Task: estimate the DFT-PBEsol result for orthorhombic SnGe2Te3 (Immm, no. 71).
Answer: volume 27.4 Å3/atom

Task: estimate the PET-OMat-S (machine-learned potential) result for trigonal Al2PSb (P3m1, no. 156).
Answer: volume 25.3 Å3/atom

Q: What does WC give for Li3La (Fm-3m)?
A: The volume is 25.7 Å3/atom.

Q: What does PET-OMAD-S (machine-learned potential) give for monoclinic hafnium zirconium oxide HfZrO4 (Pc, no. 7)?
A: The volume is 11.5 Å3/atom.